Simulation summary

full-Heusler Ni2HfSn / r2SCAN / transverse speed of sound 2.23 km/s